Simulation summary

monoclinic GeN₄SiSn in #6 by PBE => average electron effective mass 0.26 m_0
HfZr3O8 in C222 by HSE06 => computed direct gap E_g,dir 5.699 eV
tetragonal CuLaO₆Zr₂ in #123 by PBE => V/N 14.0 Å^3/atom
orthorhombic B₂Fe₂MnPd in #35, biaxial ε_∥ = +2%, (100) plane by PBEsol => total magnetic moment per atom 0.84 μB per atom